{"formula": "tetragonal germanium dioxide", "case": "substitutional N impurity at the O site neighboring a missing O atom, charge 0, spin 1/2, about C2v symmetry, nucleus: Ge with 6 O at 1.87 to 1.92 Å, 5.33 Å from the atom with the most spin, mean of 4 alike", "xc": "HSE06", "remark": "this charge is never the stable one; the isotropic part lacks core polarization", "isotropic hyperfine coupling A_iso of the ⁷³Ge nucleus [MHz]": -10.0, "uniaxial part (A∥ − A_iso)/2 of the Ge-73 hyperfine tensor [MHz]": -0.11}
{"formula": "germanium-I", "case": "substitutional C neighboring substitutional S, at the measured lattice, charge +1, spin 1/2, about C3v symmetry, nucleus: Ge with 4 Ge at 2.45 Å, 5.76 Å from the atom with the most spin, mean of 3 alike", "xc": "r2SCAN on HSE06 geometries", "remark": "the isotropic part lacks core polarization", "isotropic hyperfine coupling A_iso of the ⁷³Ge nucleus [MHz]": -4.09, "uniaxial part (A∥ − A_iso)/2 of the Ge-73 hyperfine tensor [MHz]": -0.92}